At the DFT-HSE06 level, the complex formed by magnesium substituting for zinc and copper substituting for zinc in zincite (ZnO) (charge state 0, total spin 1/2, approximate point group C1) shows a summed spin population Σρ(Cu) of 0.81 electrons, a summed spin population Σρ(Mg) of 0.00 electrons, a summed spin population Σρ(O) of 0.18 electrons and a summed spin population Σρ(Zn) of 0.01 electrons.
At the DFT-HSE06 level, the complex formed by a copper interstitial and silicon substituting for hafnium in baddeleyite-type HfO₂ (charge state 0, total spin 1/2, approximate point group C1) shows a summed spin population Σρ(Cu) of 0.39 electrons, a summed spin population Σρ(Hf) of 0.03 electrons, a summed spin population Σρ(O) of 0.30 electrons and a summed spin population Σρ(Si) of 0.29 electrons.